Computed values

RuFe4W (No. 216) | DFT-r2SCAN (remark: metallic, and in good metals electrons carry most of the heat) | bulk modulus divided by modulus of rigidity 2.25 | longitudinal sound velocity 5.46 km s⁻¹ | transverse sound velocity 2.89 km s⁻¹ | Debye velocity 3.23 km s⁻¹ | Debye characteristic temperature 414 K | minimum lattice thermal conductivity 1.2 W m-1 K-1
Zn2Pd3Zr3 (No. 193) | DFT-r2SCAN | first-neighbor distance r(Zn–Zn) 2.62 Å | Zr–Pd nearest-neighbor distance 2.74 Å